According to TASK, N on O's site near the interface of amorphous SiO2 on amorphous InGaZnO4 (2.5 Å into the amorphous InGaZnO4 from interface 1, at a site bonded to 1 Ga + 1 In + 1 Zn) (remark: one site in one model; a metastable level in HSE06; the glass itself may hold the carrier; a nearby site is lower; a lower state of another sort isn't counted; includes a wider rearrangement of the stack; not converged with the cell's size; an unsure charge correction; the same calculation in HSE06 missed its lab check) has a (+4/+3) charge transition level above the VBM of amorphous InGaZnO₄ of 0.08 eV.
At the HISS level, O-site N near the a-Al₂O₃/a-InGaZnO₄ interface (6.6 Å deep in the a-InGaZnO₄ layer measured from interface 2, bonded to 2 Ga, 1 In and 1 Zn) (remark: one site in one model; a metastable level in HSE06; the glass itself may hold the carrier; includes a wider rearrangement of the stack; not converged with the cell's size; an unsure charge correction; the same calculation in HSE06 missed its lab check) shows a (+5/+4) charge transition level above the VBM of amorphous InGaZnO₄ of 2.90 eV and a (+4/+3) charge transition level above the VBM of amorphous InGaZnO₄ of 3.24 eV.